DFT results

| formula | case | method | formed Si-Si bond length in the final state (FS) [Å] | bond distance of the new C-Si bond in the product state [Å] |
|---|---|---|---|---|
| otherwise H-covered Si(111) | reaction SiH3CH3(g) → SiH3* + CH3* (dissociative adsorption) at two neighbouring top atoms (bare Si and bare Si), 1.15 nm² cell | r2SCAN+rVV10 | 2.34 | 1.89 |